{"formula": "BaMgP2O7", "sg": "P21/c", "xc": "DFT-r2SCAN", "average atomic basin volume of barium from Bader analysis [Å³]": 24.1, "average atomic basin volume of magnesium from Bader analysis [Å³]": 4.8, "average atomic basin volume of phosphorus from Bader analysis [Å³]": 2.8, "average atomic basin volume of oxygen from Bader analysis [Å³]": 16.0}
{"formula": "cubic CaF2", "xc": "DFT-r2SCAN", "average atomic basin volume of calcium from Bader analysis [Å³]": 11.3, "average atomic basin volume of fluorine from Bader analysis [Å³]": 14.5}
{"formula": "rhombohedral PtLa8Se4S3", "sg": "R-3m, no. 166", "xc": "r2SCAN+rVV10", "average atomic basin volume of lanthanum from Bader analysis [Å³]": 22.9, "average atomic basin volume of platinum from Bader analysis [Å³]": 35.2, "average atomic basin volume of selenium from Bader analysis [Å³]": 32.6, "average atomic basin volume of sulfur from Bader analysis [Å³]": 28.5}
{"formula": "tetragonal TaMnSr2O6", "sg": "I4/mmm, no. 139", "xc": "r2SCAN+U", "average atomic basin volume of strontium from Bader analysis [Å³]": 16.1, "average atomic basin volume of manganese from Bader analysis [Å³]": 7.5, "average atomic basin volume of tantalum from Bader analysis [Å³]": 8.7, "average atomic basin volume of oxygen from Bader analysis [Å³]": 12.9}
{"formula": "orthorhombic FeVSi2", "sg": "Immm, no. 71", "xc": "DFT-r2SCAN", "average atomic basin volume of vanadium from Bader analysis [Å³]": 10.0, "average atomic basin volume of iron from Bader analysis [Å³]": 11.6, "average atomic basin volume of silicon from Bader analysis [Å³]": 13.3}
{"formula": "Ba4PtAg2", "sg": "C2/m", "xc": "DFT-r2SCAN", "average atomic basin volume of barium from Bader analysis [Å³]": 39.5, "average atomic basin volume of platinum from Bader analysis [Å³]": 44.2, "average atomic basin volume of silver from Bader analysis [Å³]": 39.0}
{"formula": "NbNiIn", "sg": "F-43m", "xc": "DFT-r2SCAN", "average atomic basin volume of niobium from Bader analysis [Å³]": 16.3, "average atomic basin volume of nickel from Bader analysis [Å³]": 16.4, "average atomic basin volume of indium from Bader analysis [Å³]": 20.2}
{"formula": "monoclinic GaNi2Se2S", "sg": "Cc, no. 9", "xc": "DFT-r2SCAN", "average atomic basin volume of nickel from Bader analysis [Å³]": 13.9, "average atomic basin volume of gallium from Bader analysis [Å³]": 13.9, "average atomic basin volume of selenium from Bader analysis [Å³]": 26.9, "average atomic basin volume of sulfur from Bader analysis [Å³]": 22.7}
{"formula": "FeNi2", "sg": "C2/m", "xc": "DFT-r2SCAN", "average atomic basin volume of iron from Bader analysis [Å³]": 10.5, "average atomic basin volume of nickel from Bader analysis [Å³]": 11.3}
{"formula": "tetragonal InCu2Ba5", "sg": "I4/mcm, no. 140", "xc": "DFT-r2SCAN", "average atomic basin volume of barium from Bader analysis [Å³]": 37.1, "average atomic basin volume of copper from Bader analysis [Å³]": 36.0, "average atomic basin volume of indium from Bader analysis [Å³]": 63.5}
{"formula": "half-Heusler BiPtLa", "xc": "r2SCAN+rVV10", "average atomic basin volume of lanthanum from Bader analysis [Å³]": 22.4, "average atomic basin volume of platinum from Bader analysis [Å³]": 27.4, "average atomic basin volume of bismuth from Bader analysis [Å³]": 32.5}
{"formula": "U2RhC2", "sg": "I4/mmm", "xc": "DFT-r2SCAN", "average atomic basin volume of uranium from Bader analysis [Å³]": 17.4, "average atomic basin volume of rhodium from Bader analysis [Å³]": 18.7, "average atomic basin volume of carbon from Bader analysis [Å³]": 11.3}
{"formula": "hexagonal AlAgCa", "sg": "P-6m2, no. 187", "xc": "DFT-r2SCAN", "average atomic basin volume of calcium from Bader analysis [Å³]": 14.4, "average atomic basin volume of silver from Bader analysis [Å³]": 31.6, "average atomic basin volume of aluminum from Bader analysis [Å³]": 22.7}
{"formula": "Ca4VF10", "sg": "C2/m", "xc": "r2SCAN+U", "average atomic basin volume of calcium from Bader analysis [Å³]": 11.3, "average atomic basin volume of vanadium from Bader analysis [Å³]": 10.8, "average atomic basin volume of fluorine from Bader analysis [Å³]": 14.0}
{"formula": "cubic InCu4Dy", "sg": "F-43m, no. 216", "xc": "DFT-r2SCAN", "average atomic basin volume of dysprosium from Bader analysis [Å³]": 15.5, "average atomic basin volume of copper from Bader analysis [Å³]": 14.1, "average atomic basin volume of indium from Bader analysis [Å³]": 20.1}
{"formula": "tetragonal MnAgOSe", "sg": "P4/nmm, no. 129", "xc": "DFT-r2SCAN", "average atomic basin volume of silver from Bader analysis [Å³]": 18.4, "average atomic basin volume of manganese from Bader analysis [Å³]": 11.2, "average atomic basin volume of oxygen from Bader analysis [Å³]": 14.9, "average atomic basin volume of selenium from Bader analysis [Å³]": 31.1}
{"formula": "C8H10Mn3N8O10", "sg": "P21/c", "xc": "r2SCAN+rVV10", "average atomic basin volume of manganese from Bader analysis [Å³]": 10.5, "average atomic basin volume of carbon from Bader analysis [Å³]": 6.5, "average atomic basin volume of oxygen from Bader analysis [Å³]": 16.4, "average atomic basin volume of nitrogen from Bader analysis [Å³]": 13.6, "average atomic basin volume of hydrogen from Bader analysis [Å³]": 2.9}
{"formula": "orthorhombic Pu2NCl3", "sg": "Iba2, no. 45", "xc": "r2SCAN+U", "average atomic basin volume of plutonium from Bader analysis [Å³]": 20.7, "average atomic basin volume of nitrogen from Bader analysis [Å³]": 14.6, "average atomic basin volume of chlorine from Bader analysis [Å³]": 28.5}
{"formula": "hexagonal EuCl3O12", "sg": "P6_3/m, no. 176", "xc": "DFT-r2SCAN", "average atomic basin volume of europium from Bader analysis [Å³]": 14.8, "average atomic basin volume of chlorine from Bader analysis [Å³]": 5.2, "average atomic basin volume of oxygen from Bader analysis [Å³]": 15.1}
{"formula": "orthorhombic K2S3O6", "sg": "Pnma, no. 62", "xc": "DFT-r2SCAN", "average atomic basin volume of potassium from Bader analysis [Å³]": 20.1, "average atomic basin volume of sulfur from Bader analysis [Å³]": 12.7, "average atomic basin volume of oxygen from Bader analysis [Å³]": 18.4}
{"formula": "trigonal Ir2RhSi2", "sg": "P-3m1, no. 164", "xc": "DFT-r2SCAN", "average atomic basin volume of rhodium from Bader analysis [Å³]": 15.2, "average atomic basin volume of iridium from Bader analysis [Å³]": 19.7, "average atomic basin volume of silicon from Bader analysis [Å³]": 7.7}
{"formula": "orthorhombic Al5Co6Sc", "sg": "Cmmm, no. 65", "xc": "DFT-r2SCAN", "average atomic basin volume of scandium from Bader analysis [Å³]": 9.1, "average atomic basin volume of cobalt from Bader analysis [Å³]": 17.7, "average atomic basin volume of aluminum from Bader analysis [Å³]": 5.8}
{"formula": "tetragonal ordered CaAu2Ga0.5Al1.5", "sg": "P-4m2, no. 115", "xc": "DFT-r2SCAN", "average atomic basin volume of calcium from Bader analysis [Å³]": 14.3, "average atomic basin volume of gold from Bader analysis [Å³]": 32.0, "average atomic basin volume of gallium from Bader analysis [Å³]": 16.9, "average atomic basin volume of aluminum from Bader analysis [Å³]": 9.3}
{"formula": "orthorhombic GaCo2LaC", "sg": "Cmcm, no. 63", "xc": "DFT-r2SCAN", "average atomic basin volume of lanthanum from Bader analysis [Å³]": 19.4, "average atomic basin volume of cobalt from Bader analysis [Å³]": 13.8, "average atomic basin volume of gallium from Bader analysis [Å³]": 16.3, "average atomic basin volume of carbon from Bader analysis [Å³]": 12.4}